DFT results

Formula  Theory  Remark  In–V pair migration energy along [001] (Cu sites) [eV]  In–V pair migration energy along [12̄0] (Cu sites) [eV]
In diffusion along the Σ5(210)[001] STGB in fcc Cu  r²SCAN  this method missed its lab check; may depend on the cell's width  1.38  1.38